Simulation summary

r2SCAN meta-GGA run on Ca3InO in Pm-3m, neutral O vacancy, 35-atom cell finished: average outward movement of the atoms coordinating the defect site = 0.131 Å, maximum host-atom displacement Δr_max = 0.131 Å
HSE06 hybrid DFT run on Ac2MnO2Se2 in P-1, neutral Ac vacancy, 28-atom cell finished: average outward movement of the atoms coordinating the defect site = 0.265 Å, maximum host-atom displacement Δr_max = 0.402 Å
DFT (PBEsol) run on tetragonal Ga₅CoU in P4/mmm, neutral gallium vacancy defect (12-fold site), supercell of 28 atoms finished: average outward movement of the atoms coordinating the defect site = -0.039 Å, maximum host-atom displacement Δr_max = 0.067 Å
r2SCAN meta-GGA run on LaZnSi in P63/mmc, neutral La vacancy, 24-atom cell finished: average outward movement of the atoms coordinating the defect site = 0.018 Å, maximum host-atom displacement Δr_max = 0.098 Å
r2SCAN meta-GGA run on monoclinic Ga₄In₃P₆As in Cm, neutral arsenic on the gallium site (site 4 of 4), supercell of 28 atoms finished: average outward movement of the atoms coordinating the defect site = 0.130 Å, maximum host-atom displacement Δr_max = 0.168 Å
r2SCAN meta-GGA run on monoclinic Sn₂BaCs₂S₄ in C2/m, neutral cesium vacancy defect, supercell of 27 atoms finished: average outward movement of the atoms coordinating the defect site = -0.063 Å, maximum host-atom displacement Δr_max = 0.353 Å
r2SCAN meta-GGA run on monoclinic ordered Ge₀.₈₇₅Si₀.₁₂₅ in Pm, neutral silicon vacancy defect, supercell of 32 atoms finished: average outward movement of the atoms coordinating the defect site = -0.261 Å, maximum host-atom displacement Δr_max = 0.346 Å
r2SCAN meta-GGA run on tetragonal SnRh₂Y in P4/mmm, neutral tin vacancy defect, supercell of 32 atoms finished: average outward movement of the atoms coordinating the defect site = -0.029 Å, maximum host-atom displacement Δr_max = 0.272 Å
r2SCAN meta-GGA run on tetragonal Ni₂FeS₄ in I4₁/amd, neutral nickel on the sulfur site, supercell of 28 atoms (remark: doubtful) finished: average outward movement of the atoms coordinating the defect site = 0.066 Å, maximum host-atom displacement Δr_max = 0.142 Å
r2SCAN meta-GGA run on LiScTi2O6 in R3, neutral Sc-on-Li antisite, 40-atom cell finished: average outward movement of the atoms coordinating the defect site = -0.058 Å, maximum host-atom displacement Δr_max = 0.108 Å
r2SCAN+rVV10 run on MoTe2 in P-6m2, neutral Mo vacancy (site 2 of 3), 48-atom cell finished: average outward movement of the atoms coordinating the defect site = -0.070 Å, maximum host-atom displacement Δr_max = 0.099 Å
r2SCAN meta-GGA run on Ba2OsH6 in Fm-3m, neutral Os vacancy, 36-atom cell finished: average outward movement of the atoms coordinating the defect site = 0.438 Å, maximum host-atom displacement Δr_max = 0.438 Å
r2SCAN meta-GGA run on MgInAlO4 in Cm, neutral O vacancy (next to 1 Al, 1 In and 2 Mg), 28-atom cell finished: average outward movement of the atoms coordinating the defect site = 0.011 Å, maximum host-atom displacement Δr_max = 0.846 Å
r2SCAN meta-GGA run on hexagonal Ni₂Rh₃Hf₃B in P-62m, neutral nickel on the hafnium site, supercell of 27 atoms finished: average outward movement of the atoms coordinating the defect site = -0.072 Å, maximum host-atom displacement Δr_max = 0.209 Å
r2SCAN meta-GGA run on rhombohedral Pb₄SSe₂Te in R3m, neutral selenium on the tellurium site, supercell of 32 atoms finished: average outward movement of the atoms coordinating the defect site = -0.087 Å, maximum host-atom displacement Δr_max = 0.158 Å
r2SCAN+D3(BJ) run on rhombohedral tin sesquiselenide in R-3m, neutral selenium vacancy defect (3-fold site), supercell of 35 atoms finished: average outward movement of the atoms coordinating the defect site = -0.199 Å, maximum host-atom displacement Δr_max = 0.204 Å